{"compound": "dangling bond on a C atom bonded to three C, near the interface of SiO2 on diamond(111)", "system": "0.9 Å into the diamond from interface 1", "method": "HSE06 hybrid DFT", "remark": "one site in one model; this method failed its lab check on Si and SiC", "vertical level above valence band of diamond (charge +1 to 0) [eV]": 0.47, "relaxation energy after the vertical transition (charge +1 to 0) [eV]": 0.46, "mass-weighted displacement ΔQ between the charge states (+1/0) [amu^½ Å]": 0.6}